DFT results

With r2SCAN+rVV10, we obtain for Na(H3PO4)(HSO4) (P21) a mean Bader atomic volume of sodium of 8.2 Å3, a mean Bader atomic volume of hydrogen of 1.3 Å3, a mean Bader atomic volume of phosphorus of 2.8 Å3, a mean Bader atomic volume of sulfur of 3.6 Å3 and a mean Bader atomic volume of oxygen of 16.6 Å3.
With DFT (r2SCAN), we obtain for Ho2O2Se (P-3m1) a mean Bader atomic volume of holmium of 13.9 Å3, a mean Bader atomic volume of oxygen of 13.9 Å3 and a mean Bader atomic volume of selenium of 28.9 Å3.
With DFT (r2SCAN), we obtain for YCoRh2Ga4 (R-3m) a mean Bader atomic volume of yttrium of 16.4 Å3, a mean Bader atomic volume of cobalt of 11.8 Å3, a mean Bader atomic volume of rhodium of 19.7 Å3 and a mean Bader atomic volume of gallium of 14.8 Å3.
Calculations on BaNi2Zn9 (I41/amd) with DFT (r2SCAN) yield a mean Bader atomic volume of barium of 24.2 Å3, a mean Bader atomic volume of nickel of 14.5 Å3 and a mean Bader atomic volume of zinc of 15.2 Å3.
Calculations on C16H12O3 (P21) with r2SCAN+rVV10 yield a mean Bader atomic volume of carbon of 9.6 Å3, a mean Bader atomic volume of hydrogen of 6.5 Å3 and a mean Bader atomic volume of oxygen of 16.1 Å3.
Calculations on Ta3SeI7 (P6_3mc) with r2SCAN+rVV10 yield a mean Bader atomic volume of tantalum of 15.6 Å3, a mean Bader atomic volume of selenium of 28.7 Å3 and a mean Bader atomic volume of iodine of 37.9 Å3.
Calculations on MgCrPt6 (P4/mmm) with DFT (r2SCAN) yield a mean Bader atomic volume of magnesium of 4.9 Å3, a mean Bader atomic volume of chromium of 9.4 Å3 and a mean Bader atomic volume of platinum of 17.6 Å3.
Calculations on Rb6ZnS4 (P63mc) with r2SCAN+rVV10 yield a mean Bader atomic volume of rubidium of 28.5 Å3, a mean Bader atomic volume of zinc of 13.7 Å3 and a mean Bader atomic volume of sulfur of 37.9 Å3.
With r2SCAN+U, we obtain for La2FeInO6 (P2_1/c) a mean Bader atomic volume of lanthanum of 17.9 Å3, a mean Bader atomic volume of iron of 7.5 Å3, a mean Bader atomic volume of indium of 11.1 Å3 and a mean Bader atomic volume of oxygen of 12.9 Å3.
Calculations on Mg8InSn4 (Pm-3m) with DFT (r2SCAN) yield a mean Bader atomic volume of magnesium of 8.5 Å3, a mean Bader atomic volume of indium of 31.8 Å3 and a mean Bader atomic volume of tin of 57.1 Å3.
With DFT (r2SCAN), we obtain for Yb7Ni4Sn13 (P4/m) a mean Bader atomic volume of ytterbium of 17.8 Å3, a mean Bader atomic volume of nickel of 16.5 Å3 and a mean Bader atomic volume of tin of 28.3 Å3.
With DFT (r2SCAN), we obtain for YPdGa2Al (I-4m2) a mean Bader atomic volume of yttrium of 16.2 Å3, a mean Bader atomic volume of palladium of 22.2 Å3, a mean Bader atomic volume of gallium of 21.3 Å3 and a mean Bader atomic volume of aluminum of 9.5 Å3.
With r2SCAN+rVV10, we obtain for Na2CaZrSe4 (P2/m) a mean Bader atomic volume of sodium of 9.5 Å3, a mean Bader atomic volume of calcium of 13.2 Å3, a mean Bader atomic volume of zirconium of 13.8 Å3 and a mean Bader atomic volume of selenium of 36.9 Å3.
With DFT (r2SCAN), we obtain for Ru3Ir5 (Pmm2) a mean Bader atomic volume of ruthenium of 13.1 Å3 and a mean Bader atomic volume of iridium of 14.5 Å3.
Calculations on ScCoRu (Imma) with DFT (r2SCAN) yield a mean Bader atomic volume of scandium of 10.7 Å3, a mean Bader atomic volume of cobalt of 14.6 Å3 and a mean Bader atomic volume of ruthenium of 19.8 Å3.
With r2SCAN+U, we obtain for ScGaCr2O6 (R3) a mean Bader atomic volume of scandium of 8.3 Å3, a mean Bader atomic volume of gallium of 7.3 Å3, a mean Bader atomic volume of chromium of 7.8 Å3 and a mean Bader atomic volume of oxygen of 11.8 Å3.